Simulation summary

Boltzmann equation in the hybrid HSE06 run on KYMg4Se4S2 (P-3m1, #164), temperature: 300 finished: average κL at 300 K (HSE06, BTE) = 6.90 W/(m K), min. principal κL (300 K, BTE, HSE06) = 2.14 W/(m K), max-to-min anisotropy ratio of the phonon thermal conductivity at 300 K from HSE06 BTE calculations = 4.34, HSE06-BTE average phonon linewidth normalized by frequency at 300 K = 1.00 %, relative weight of the Wigner coherence term in κ_lat at 300 K (BTE with the HSE06 hybrid functional) = 2.00 %
r2SCAN run on TaVNiB2 (Imm2, #44) finished: density ρ = 10.20 g/cm^3, ΔE vs. competing phases = 84 meV atom⁻¹, atomisation energy per atom = 6.62 eV/atom, density of states at the Fermi level = 0.49 per eV per atom
Boltzmann equation in r²SCAN run on Rb10Cu2Cd3Sn3Sb2 (Cmcm, #63) finished: wave-like tunneling fraction of the lattice thermal conductivity at 300 K from the Boltzmann transport equation with r2SCAN = 37.91 %, ⟨Γ/ω⟩ (phonon BTE, r2SCAN, 300 K) = 5.78 %, r²SCAN-calculated mean κph at 300 K = 0.44 W/(m K)
r²SCAN+rVV10 run on Tl2O (R-3m, #166) finished: formation energy per atom = -0.7 eV/atom [experiment: formation enthalpy = -42.7 kcal/mol (298 K)]
r²SCAN+rVV10 run on In3SnO6 (Ia-3, #206), (111) surface finished: workfunction = 4.0 eV
HSE06 run on Ag2BeSnS4 (I-4) finished: theoretical Eg (direct) = 2.08 eV
r²SCANh run on chalcopyrite BeSiAs2 (I-42d) finished: net magnetization = 0.0 μB per atom
r²SCAN+rVV10 run on La2SbTe3 (P-4m2, #115), (001) surface finished: E_surf = 0.5 J m⁻²
r2SCAN run on NdGd3Ge4O14 (R-3m) (remark: without LO-TO splitting) finished: highest phonon wavenumber at q = 0 (without LO–TO splitting) = 716 cm-1
r2SCAN run on HfTaWB2 (P4/mbm, #127) finished: shear modulus μ = 191 GPa, elastic modulus = 461 GPa
r2SCAN run on Na6LiSc14As7S14 (R-3, #148) finished: bulk modulus B = 62 GPa
HSEsol run on MgBe4Te5 (I-4) finished: net magnetization = 0.0 μB per atom
r2SCAN run on Hf3Ta2C5 (Immm) finished: density ρ = 13.41 g/cm^3, ΔE vs. competing phases = 11 meV atom⁻¹, atomisation energy per atom = 8.26 eV/atom, density of states at the Fermi level = 0.23 per eV per atom
r2SCAN run on HgZn2Sb3 (P21/c, #14) finished: bulk modulus B = 45 GPa
r²SCAN+D4 run on Bi2HgTe4 (R-3m) finished: formation energy per atom = -0.2 eV/atom
r²SCAN+rVV10 run on MgCdSb4 (C2) finished: shear modulus μ = 15 GPa, elastic modulus = 40 GPa
HSE06+D3 run on beta-As2Te3 finished: theoretical Eg (direct) = 0.28 eV, density ρ = 6.83 g/cm^3 [experiment: As2Te3 (monoclinic, C2/m): band gap = 1.0 eV (0 K), density = 6.25 g/cm³]
r2SCAN run on ZrNb7 (Im-3m, #229) finished: net magnetization = 0.0 μB per atom
PBEsol run on V4CAs3 (P63/mmc, #194), (10-12) surface finished: workfunction = 4.5 eV
r2SCAN run on Li4Cu3 (P6/mmm, #191) finished: formation energy per atom = 0.0 eV/atom
r²SCAN+U run on NiMn4O5 (R-3m, #166) finished: maximum local magnetic moment = 4.24 μB, saturation magnetization = 0.00 T, FM stabilisation energy against the most favourable competing order = -80 meV per magnetic atom
r²SCANh, of the electrons alone, at long wavelengths run on BeTaNF4 (P4/nmm, #129) finished: birefringence Δn = 0.521, refr. index = 1.729
r²SCAN+rVV10 run on CdI (P63/mmc, #194) finished: theoretical E_gap = 2.2 eV
r²SCAN+rVV10 run on scheelite HfGeO4 finished: shear modulus μ = 107 GPa, elastic modulus = 279 GPa